DFT results

According to rev-vdW-DF2, a sheet of chromium phosphorus tetrasulfide (CrPS4) (C2/m, no. 12) (1-layer) has a mean distance to the closest neighbouring atom of 2.114 Å, a height difference Δz between the highest and lowest atoms of 3.677 Å, a lattice constant a of 7.207 Å and a b of 10.85 Å.